When the (101) surface of NbSiSb in P4/nmm (6.6 Å film) is calculated with HSE, the electronic DOS in a window of about ±0.2 eV centered on the Fermi energy is 0.634 states/eV per atom. We ran GGA-PBEsol on Co8Mo (0 0 1) in I4/mmm (7.0 Å thick film) (remark: doubtful) and found that its electronic DOS in a window of about ±0.2 eV centered on the Fermi energy is 1.328 states/eV per atom, its spin polarization near the Fermi level is -56.87 % and its maximum atom-resolved spin moment is 1.624 Bohr magnetons. We ran HSE on Zn6Ag5Au (0 1 0) in Cmmm (19.7 Å thick film) and found that its electronic DOS in a window of about ±0.2 eV centered on the Fermi energy is 0.231 states/eV per atom. We ran r²SCAN on heazlewoodite-type trinickel diselenide (10-10) (10.3 Å thick film) and found that its electronic DOS in a window of about ±0.2 eV centered on the Fermi energy is 0.619 states/eV per atom. When InMnTi2 (1 1 0) in P4/mmm (6.4 Å thick film) is calculated with HSE, the electronic DOS in a window of about ±0.2 eV centered on the Fermi energy is 0.414 states/eV per atom. When Pd4Pt5 in Immm is calculated with rMS-RPBEl, the electronic DOS in a window of about ±0.2 eV centered on the Fermi energy is 1.900 states/eV per atom. When Mo2WTa3 (1 0 0) in Cmmm (4.6 Å thick film) is calculated with HSE, the electronic DOS in a window of about ±0.2 eV centered on the Fermi energy is 0.998 states/eV per atom. We ran r²SCAN on PdRh2 (1 0 0) in I4/mmm (6.7 Å thick film) and found that its electronic DOS in a window of about ±0.2 eV centered on the Fermi energy is 1.984 states/eV per atom.